First-principles data

Q: What does DFT (PBEsol) give for the point defect Ge_Al in orthorhombic La₄AlSn₃ in Pmm2 (on 1 of 4 sublattice sites)?
A: The substitution energy is -0.94 eV.

Task: estimate the DFT (PBEsol) result for the point defect Y_Sr (6-fold site) in monoclinic Sr₂MoO₅ in C2/m (on 1 of 8 sublattice sites).
Answer: substitution energy -0.86 eV

Q: What does MACE-MPA-0 (machine-learned potential) give for Sc substituting for Zr in ZrAgCu in P-6m2 (1 in 12)?
A: The substitution energy is -0.12 eV.

Q: What does hybrid DFT (HSE06) give for the point defect Zn_Mg (13-fold site) in monoclinic Mg₄CuIn in C2/c (on 1 of 16 sublattice sites)?
A: The substitution energy is 0.33 eV.

Task: estimate the PET-OMAD-S (machine-learned potential) result for the point defect Ag_Al (site 1 of 2) in D022 niobium trialuminide (on 1 of 27 sublattice sites).
Answer: substitution energy 1.05 eV

Task: estimate the MACE-MPA-0 (machine-learned potential) result for Ni substituting for Cu in Ti2FePt2CuAl2 in P-4m2 (1 in 4).
Answer: substitution energy -0.39 eV

Task: estimate the optPBE-vdW result for the point defect Au_Ag (site 3 of 3) in tetragonal Ag₅Cu₂ in I4/mmm (on 1 of 25 sublattice sites) (remark: doubtful: it includes the strain energy of another functional's geometry).
Answer: substitution energy -0.19 eV

Q: What does SevenNet-0 (machine-learned potential) give for Se substituting for C (next to 3 Nb and 3 Ti) in TiNb3C2N2 in R3m (1 in 8)?
A: The substitution energy is 1.67 eV.

Q: What does DFT (PBEsol) give for the point defect Au_Ni (5-fold site) in tetragonal YNi₃Si₃ in I4/mmm (on 1 of 12 sublattice sites)?
A: The substitution energy is 1.11 eV.

Task: estimate the DFT (r2SCAN) result for the point defect Ag_Cu (site 2 of 2) in wurtz-kesterite copper zinc silicon sulfide (on 1 of 8 sublattice sites).
Answer: substitution energy 0.50 eV

Q: What does revTPSS give for the point defect Hf_Ta in C15 TaV₂ (on 1 of 8 sublattice sites) (remark: doubtful: it includes the strain energy of another functional's geometry)?
A: The substitution energy is 0.53 eV.

Task: estimate the DFT (PBEsol) result for Zn substituting for Si in Mg2LaSi2 in P4/mmm (1 in 16).
Answer: substitution energy 0.66 eV